Calculated properties

Ti5Pt3 in P-4m2 / r2SCAN+rVV10 / density of states within about 0.4 eV of the Fermi level: 0.762 states/eV per atom
SrRh2As2 in P2_1/c, yttrium atom occupying a strontium lattice site, 1/8 substitution / r2SCAN+D3(BJ) / density of states within about 0.4 eV of the Fermi level: 0.429 states/eV per atom
Cd3SnSe4 in P4/mmm, neutral Sn-on-Cd antisite (site 2 of 2), 32-atom cell / LDA / density of states within about 0.4 eV of the Fermi level: 0.178 states/eV per atom
ThSiSe in I4/mmm, neutral selenium vacancy, 30-atom supercell / HISS / density of states within about 0.4 eV of the Fermi level: 0.195 states/eV per atom